A H-on-O substitution (site 1 of 3) in magnesium orthovanadate (space group Cmce, #64) (1-in-16 replacement) was studied in PBEsol+DMFT, where its largest long-lived d-shell local moment in the paramagnetic state equals 1.009 μB and its largest instantaneous d-shell magnetic moment equals 1.653 μB.

Within PET-OMat-S (machine-learned potential), a neutral Os vacancy (site 2 of 2) in GdOs2 (space group P63/mmc) (36-atom cell, Gd-rich) is found to have a formation enthalpy of 1.18 eV.

Within r2SCAN+SOC, Ga$_{4}$V$_{2}$Ca (101) (space group I4/mmm, #139) (slab thickness = 12.1 Å) is found to have a density of electronic states g(E) within roughly 0.2 eV on either side of the Fermi level of 0.611 states/eV per atom.

dicopper tin trisulfide (010) (space group Imm2, #44) (slab thickness = 22.8 Å) was studied in LDA, where its density of electronic states g(E) within roughly 0.2 eV on either side of the Fermi level equals 0.051 states/eV per atom.

CoRu$_{3}$La$_{2}$ (space group R-3m, #166) was studied in r2SCAN, where its unit cell dimension a equals 5.392 angstrom and its cell parameter along the c axis equals 13.16 angstrom.

Within PBEsol, a neutral Ni-on-Pd antisite (next to 4 Co, 5 Ni and 3 Pd) in Co2Pd3Ni3 (space group Cm) (24-atom cell, from the pure elements) is found to have a formation enthalpy of -0.02 eV.

The (010) surface of Sc2Te3 (space group P21/m) (6.1 Å film) was studied in WC, where its IP equals 5.14 eV.

A two-dimensional (2D) nanosheet of TiP$_{2}$O$_{6}$F$_{2}$ (space group P-3m1, #164) (2L) was studied in r2SCAN, where its calculated minimum direct band gap equals 2.891 eV.